Calculated properties

Ca-substituted GaSb (F-43m, 3.12% Ca occupancy on the Ga site, 5.5×10²⁰ cm⁻³) (periodic array of neutral dopants, at the undoped r2SCAN+rVV10 lattice, site symmetry 3m, no spin-orbit coupling) was studied in LAK on r²SCAN geometries (remark: not checked against measurements; another form is close in energy, and other methods may prefer it), where its Fermi level depth below the valence band maximum (undoped host, rigid-band approximation, same hole concentration) equals 0.255 eV and its N(E_F) of the undoped host with rigid bands at the same hole concentration equals 3.4e+21 per eV per cm³. Within r²SCAN+rVV10, the etch step SOCl2(g) → 2 Cl (each on 1 In) + SO (on 1 In and 1 P) (SOCl2 breaking its S-Cl bond) on InP(110) at zero adsorbate coverage (1.47 nm² cell) is found to have a Bader charge of the reacting In at the TS of 0.95 e, a Bader charge of the reacting S at the TS of 1.68 e and a Bader charge of the reacting Cl at the TS of -0.35 e. Within transition-state theory on rev-vdW-DF2//r²SCAN+rVV10, the reaction O-H* + WF6 → O-WF5* + HF (first ligand exchange) on α-cristobalite SiO2(101) bearing 2.4 OSiMe3 groups and 2.4 OH groups per nm² (1.63 nm² cell) (remark: r2SCAN+rVV10 missed its lab check on barriers) is found to have a log10(k/s⁻¹) from the adsorbed state at 300 °C of 3.1 and a log10(k/s⁻¹) from the adsorbed state at 400 °C of 4.3. Within PBEsol on r²SCAN geometries, silicon diffusing by the vacancy mechanism in cubic W (Pm-3n) (on W's site, paired with a vacancy of W) (remark: not checked against measurements) is found to have a barrier to migration parallel to the (001) plane of 2.57 eV, an upper limit on the migration energy for diffusion in all three dimensions of 2.73 eV, an energy of the highest solute–vacancy exchange transition state above the lowest-energy solute–vacancy pair of 1.53 eV and an impurity–vacancy binding energy (positive if attractive) of 0.24 eV. Within a mean-field microkinetic model on RPBE//rev-vdW-DF2 (worse than guessing on published processes), thermal ALD of NiSi on Ni/Si-terminated NiSi(010) (axes b < a < c) from NiCp2, then SiCl4, then H2 (doses: 10 Pa for 2 s then 100 Pa for 10 s then 100 Pa for 10 s, with 5 s purges) (remark: this model missed its lab check; may include a sideways shift of the top layer, which this method favours; growth from the precursor alone may be false; the model has no sink for the precursor's carbon, so any that stays limits growth; saturation is unsure, as dense layers rebuild the surface; no growth of NiSi; that may be false, as this functional puts deposition too far uphill) is found to have a net growth per cycle (GPC) of Ni at 100 °C of 0.00 atoms/nm², a net growth per cycle (GPC) of Si at 100 °C of 0.00 atoms/nm², a net growth per cycle (GPC) of Ni at 200 °C of 0.0077 atoms/nm², a net growth per cycle (GPC) of Si at 200 °C of 0.00 atoms/nm², a net growth per cycle (GPC) of Ni at 300 °C of 0.013 atoms/nm² and a net growth per cycle (GPC) of Si at 300 °C of 0.00 atoms/nm². Within PW6B95-D3(BJ)//ωB97X-D3(BJ), the bimolecular oxidative-addition reaction between Co(CH2CHCH2)(CO)2(g) and NH3(g) producing CoH(CH2CHCH2)(NH2)(CO)2(g) (remark: the same calculation in ωB97M-V missed its lab check on transition metals' reaction enthalpies; a species has a lower, rearranged form; the path may end in a higher isomer of the product) is found to have a ΔH_r(T = 298 K) of 108.8 kJ/mol. Within PBE0-D3(BJ) on r²SCAN+rVV10 geometries, one Kr atom in amorphous Al2SiO5 (at one cell's bottleneck, in a ring of 5 Al, 1 Si and 6 O atoms, centred 1.09 Å from the nearest atom of the undisturbed glass, closest contact Kr to Al 2.42 Å) (remark: not checked against measurements; a learned potential made the glass; bonds of the glass change; counted from a lower form of the glass) is found to have a diffusion energy barrier ΔE_diff (top of the easiest pathway through the glass, with the lowest-energy site as zero) of 4.04 eV. A vanadium substitutional on silicon paired with a scandium substitutional on silicon in 4H-SiC (P63mc) (on the quasi-cubic site of Si and the quasi-cubic site of Si, net spin 1 μB at charge -1 and 2 μB at charge -2) was studied in HSE06 (remark: the pair isn't bound at some charges; such barriers missed their lab check, and real ones can be far lower), where its classical electron capture barrier at charge -1 from the configuration coordinate diagram equals 0.00 eV and its Marcus electron-capture barrier, q = -1 equals 0.00 eV. An In atom (bonded to 6 O at 2.15 to 2.28 Å) in a-InGaZnO (In:Ga:Zn = 3:1:1) (defect-free, quenched sample 5) was studied in r²SCAN with semicore states (remark: such values missed their lab check, which had only other elements; a learned potential made the glass), where its C_Q(¹¹⁵In) equals -142 MHz. An O atom (bonded to 1 In and 2 Ga; 2.85 Å from the defect) (the higher in coupling of 2 such) at an O vacancy holding two H (charge +2; as one H on metal and a hydroxyl; the missing O was bonded to 3 Ga; nearest metals Ga at 2.0 Å, Ga at 2.1 Å, Ga at 2.3 Å, Ga at 2.8 Å and Ga at 3.1 Å) in amorphous In-Ga oxide (In:Ga = 1:2) was studied in HSE06 on r²SCAN geometries (remark: such values missed their lab check; a learned potential made the glass), where its C_Q(¹⁷O) equals 5.25 MHz. the NH3-assisted aqueous-phase reaction Ge(GeH3)2(OH)-GeH3 + H2O (Ge–Ge cleavage, Ge cluster model) (3 further explicit waters, etchant at 1 mol/L, associative path) was studied in LC-ωPBE-D3(BJ)/SMD//B3LYP-D4 (remark: this method missed its lab check), where its reactant-complex free energy at 25 °C, referenced to the free reactants equals 14.6 kJ/mol, its ΔG of the first intermediate (adduct) vs. separated reactants at 25 °C equals 64.0 kJ/mol, its ΔG‡ of TS2 (Ge–Ge scission, 25 °C) measured from the separated reactants equals 113.7 kJ/mol, its free energy of intermediate 2, with the bond cleaved and a new group on the centre, relative to the isolated reactants at 25 °C equals 106.2 kJ/mol, its Gibbs free energy of TS3 (H transfer) relative to the separated reactants at 25 °C equals 119.8 kJ/mol and its G_rel of the product complex (25 °C, reference: infinitely separated reactants) equals 17.3 kJ/mol. Si on Ga's site with added H (charge +2; 2.6 Å into the amorphous InGaZnO4 from the interface; nearest its centre are O at 0.9 Å, H at 1.3 Å and Si at 1.3 Å) in a stack of amorphous HfO2 on an amorphous InGaZnO4 substrate was studied in PBEsol on HSE06 geometries (remark: atoms' shifts narrowly missed their lab check; one small model of the interface; includes a wider rearrangement of the stack), where its initial-state contribution to the defect-induced Zn 2p binding-energy shift of an atom 3.8 Å from the defect's center equals -0.23 eV, its initial-state contribution to the defect-induced O 1s binding-energy shift of an atom 3.9 Å from the defect's center equals -0.02 eV, its initial-state contribution to the defect-induced O 1s binding-energy shift of an atom 4.0 Å from the defect's center equals 0.22 eV, its initial-state contribution to the defect-induced Hf 4f binding-energy shift of an atom 4.1 Å from the defect's center equals -0.15 eV and its initial-state contribution to the defect-induced Ga 2p binding-energy shift of an atom 4.2 Å from the defect's center equals 0.22 eV. Within HSE06-D3(BJ)//r²SCAN+rVV10, the etch reaction CuCl(s) + en(g) → CuCl(en)(g) (en = ethylenediamine) of CuCl bulk (F-43m) (remark: only r2SCAN+rVV10 has a lab check's verdict) is found to have a total reaction energy per atom removed of 0.63 eV. the oxygen vacancy with an added fluorine atom near the interface of orthorhombic Hf0.5Zr0.5O2(100) deposited on amorphous SiO2 (5.7 Å into the amorphous SiO2 from interface 1) was studied in r2SCAN (remark: one site in one model; includes a wider rearrangement of the stack; not checked against measurements), where its binding energy (positive if bound) relative to interstitial F 5.9 Å into the amorphous SiO2 (Fermi level at the VBM of orthorhombic Hf0.5Zr0.5O2) equals 2.86 eV and its binding energy (positive if bound) relative to interstitial F 5.9 Å into the amorphous SiO2 (Fermi level at mid-gap of orthorhombic Hf0.5Zr0.5O2) equals 2.86 eV. Within HSE06, Hf on Al's site in luzonite Ga3AlAs4 (P-43m) (an ordered alloy) (remark: this method missed its lab check on levels) is found to have a zero-phonon line energy E_ZPL for capture of a hole by the defect with charge 0 of 1.40 eV, a Franck–Condon relaxation energy on hole trapping by the 0 charge state of 0.08 eV, an emission peak energy for radiative hole capture in charge state 0 of 1.32 eV and a 300 K emission peak width (FWHM) for capture of a VBM hole by the 0 charge state of 0.15 eV. Within HSE06 ΔSCF on r²SCAN+rVV10 geometries, a C atom (in a molecule with no bond to the surface; bonded to 2 O and C) of intact adsorbed tBuCOOH on β-Si3N4(0001) with 6.0 NH2 and 6.0 NH per nm² (coverage 0.67 per nm²) (remark: not checked against measurements; less sure, as electrons probably drifted into a level that the hole pulls down) is found to have a core-level C 1s binding-energy shift (relative to C bonded to 2 O and C in gaseous tBuCOOH) of -2.12 eV.